Within r2SCAN+rVV10, the band of the symmetric Hf-O stretch of O bonded to two Hf (mixed with the symmetric Hf-O stretch of OH bonded to two Hf; one mode per cell) at the reacting site after the step Hf-O-H* + HfCl4 → Hf-O-HfCl3* + HCl (earlier: HfCl4 binds at O-H and loses Cl as HCl, then H2O replaces the grafted group's Cl with OH, releasing HCl (three times)) on α-cristobalite SiO2(101) surface with 4.9 single silanol groups per nm² (1.6 nm² cell) (remark: not checked against measurements; the product may have lower forms; less sure, as it couples to atoms that were held) is found to have an IIR per cell (E ⊥ surface) of 13 km/mol.
Within HSE06-D3(BJ)//r2SCAN+rVV10, the reaction O-AlCl2* + H2O → O-AlCl(OH)* + HCl (co-reactant's ligand exchange; following O-H* + AlCl3 → O-AlCl2* + HCl; the grafted Al is bonded to one O and one OH of the surface) on non-crystalline HfO2 bearing 6.7 surface OH groups per nm² (1.19 nm² cell) (remark: one patch of a glass that a learned potential made) is found to have a calculated thin-slab band gap including surface states before the reaction of 5.34 eV, a vacuum-aligned highest occupied eigenvalue of the initial slab of -7.33 eV, a lowest unoccupied energy level of the starting slab with respect to vacuum of -1.99 eV, a calculated gap between the highest occupied and lowest unoccupied levels of the reacted thin slab (surface states included, any gaseous product removed) of 5.33 eV, a post-reaction HOMO level of the slab relative to E_vac (any gaseous by-product removed) of -6.88 eV and a lowest unoccupied orbital energy of the slab on the vacuum scale after the step, once any gaseous product has left of -1.55 eV.